| Formula | Space group | Theory | Result |
|---|---|---|---|
| Bi₂ZnZrO₆ | R3 | r2SCAN | calculated band-gap energy 3.5 eV |
| Pu₃O₅N | C2/c | r2SCAN | net magnetic moment μ 1.2 μ_B/atom |
| Ta₂Ru₃Rh₃ | Pmmm | r2SCAN | shortest Rh–Rh bond length 2.73 Å; first-neighbor distance r(Ru–Rh) 2.73 Å; first-neighbor distance r(Ta–Ru) 2.73 Å |
| Ba₂Y(BO₃)₂Cl | P2₁/m | r2SCAN | m_e* along c 0.77 m₀; effective mass of electrons normal to the (100) plane 1.2 m₀; electron effective mass along [010] 1.4 m₀ |
| Hf₄RuZn₃ | P4/mmm | r2SCAN | incompressibility 142 GPa |
| ordered Sn₀.₈Ge₀.₂Se | I4 | r2SCAN+rVV10 | energy separation ΔE to the next valence band 0.29 eV |
| Ca2CuP | Amm2 | r2SCAN | reflectivity for light of wavelength 450 nm 35 %; reflectivity for light of wavelength 550 nm 38 %; reflectivity for light of wavelength 633 nm 42 %; reflectivity for light of wavelength 650 nm 42 % |
| ZrAgAu2 | Pmmn | r2SCAN | N(E_F) including spin-orbit coupling 0.46 per eV per atom |